Simulation summary

Compound, Symmetry, Method, Theoretical band gap [eV]
potassium sodium niobium oxide (K₂NaNbO₄), "I4̄, tetragonal", DFT (r2SCAN), 4.73
ordered NiPtGe₀.₅Si₀.₅, "P4mm, tetragonal", hybrid DFT (HSE06), 0.00
Y₅NS₄, "I4/mmm, tetragonal", hybrid DFT (HSE06), 0.00
Ti-V-Pd compound Ti₅VPd₄, "P4/mmm, tetragonal", DFT (r2SCAN), 0.00
niobium fluoride (NbF₅), "C2/m, monoclinic", hybrid DFT (HSE06), 6.98
ZrLi₂Se₂S, "Immm, orthorhombic", hybrid DFT (HSE06), 1.32
BiCrI6, C2, hybrid DFT (HSE06), 1.75
scandium titanium aluminum nitride (ScTi₂AlN), "P4/mmm, tetragonal", DFT (r2SCAN), 0.00